Calculations on an O atom (neighbours Ga at 1.77 Å (which has 4 O), Zn at 2.03 Å (4 O), In at 2.14 Å (5 O)) in InGaZnO4 (amorphous, low density, 4.75 g/cm³) (undefected host, quenched structure no. 3, broadening width 1 eV, energies corrected to reproduce the experimental peak in ZnO) with r²SCAN with half a core hole (remark: not checked against measurements; a learned potential made the glass) yield a peak cross-section of the O K-edge absorption (1st of 2 peaks) of 1.24 Mb and a peak cross-section of the O K-edge absorption (2nd of 2 peaks) of 0.54 Mb.